formula & case & method & remark & result \\
\hline
clean Si-Co-Si trilayer-terminated CoSi$_{2}$(111) & surface Co atom (bonded to 7 Si, and to P of the adsorbate; 0.2 Å below the adsorbate-free surface's top heavy atom) beside intact adsorbed PCl3, surface coverage 0.91 nm⁻² & r2SCAN on r2SCAN+rVV10 geometries & at best metastable, as a reacted form is lower & initial-state Bader charge of Co (no core hole) -0.74 e; net Bader charge of the core-ionized cobalt atom, core-hole charge included -0.53 e \\
Si(100)-(2×1) with one OH and one H coadsorbed on each dimer in a non-alternating arrangement along the row & Co atom (in C3HCoNO4; bonded to 3 C and N, and to Si of the surface) of reacted Co(CO)3(NO) (turned into C3HCoNO4 (with H from the slab, on Si)), surface coverage 0.85 nm⁻² & r2SCAN on r2SCAN+rVV10 geometries & the surface is metastable, as it has a lower form; other products may be lower & initial-state Bader charge of Co (no core hole) 0.36 e; net Bader charge of the core-ionized cobalt atom, core-hole charge included 0.26 e; change in adsorbate Bader electron population from the ground state to the core-hole state (overestimates electron transfer) 0.42 \\
an extra Co atom in amorphous MgAl2O4 & charge +1, mean over cells & r²SCAN & a learned potential made the glass & Bader charge of Co at the highest-energy point of the migration path 0.64 e; total magnetic moment at the transition state of migration 2 Bohr magnetons; nearest-neighbour distance of Co at the migration saddle point 1.89 angstrom; E$_{strain}$ of the glass (transition state of migration) 2.13 eV \\
bare Co(0001) slab & surface Co atom (bonded to 9 Co, and to C of the adsorbate; 0.1 Å above the adsorbate-free surface's top heavy atom; one of 2 alike) beside the adsorbed product of the step Co(C5H5)(CO)* → Co(C5H5)* + CO* (earlier: CoCp(CO)2 dissociates at its bond to CO), surface coverage 1.19 nm⁻² & r2SCAN on r2SCAN+rVV10 geometries & the product may have lower forms & initial-state Bader charge of Co (no core hole) -0.02 e; net Bader charge of the core-ionized cobalt atom, core-hole charge included -0.07 e; local spin moment m$_{s}$(Co) in the ground state 1.08 Bohr magnetons; local spin moment of Co in the presence of the core hole 0.23 Bohr magnetons \\